Simulation summary

ωB97M-V//r2SCAN+rVV10 gives AlMe3 adsorbed on bare amorphous InGaZnO4 (coverage 0.86 per nm², reacted: split into AlC2H6 (on O and Zn) and CH3 (on In), 1 Al-C bond opened) (remark: not checked against measurements; one small patch, and a learned potential made the glass; counts from the monomer, though the vapour can be largely dimers; other products may be lower) a ΔE_ads, reactive, from the gas phase (exothermic < 0) of -3.83 eV.

r2SCAN+rVV10 gives initially bare TiN(100), after adsorbing 5.6 O per nm² (0.71 nm² cell) (remark: a rebuilt layer, which a real surface needn't reach; from a provisional projection) an ICOHP(O-Ti), mean for added O bonded to 2 Ti of -6.20 eV and a mean ICOBI per O–Ti bond, added O with 2 Ti neighbours of 0.96.

HSE06 (partly with r2SCAN force constants) + T-matrix and Boltzmann transport predicts that Gd incorporated on the Al sublattice (Gd_Al) in w-AlN (isotropic average, with 1e20 neutral defects per cm³) (remark: the same calculation in r2SCAN missed its lab check) has a lattice thermal conductivity κ_L at 300 K in the mass-only approximation for defect scattering of 127 W/mK and a κ_L (300 K, defect IFC perturbation only) of 173 W/mK.

rev-vdW-DF2//r2SCAN+rVV10 predicts that the reaction Ru(EtCp)2 → C14H17Ru* + H* (by C-H scission; Ru(EtCp)2 = bis(ethylcyclopentadienyl)ruthenium) at a full inhibitor layer of butanethiol (bound by BuSH → C4H9S* + ½ H2; 6.1 per nm²) on clean (111) facet of Cu (lateral cell area: 1.48 nm²) (remark: not checked against measurements; a surface atom is drawn up, over an unknown barrier; from a constrained structure, not a true saddle) has a transition-state energy referenced to the reactants at infinite separation of 3.00 eV, a transition-state energy relative to the adsorbed state of 3.43 eV and a ΔE_TS = E_TS(with inhibitor) − E_TS(without inhibitor), best site on each surface of 2.66 eV.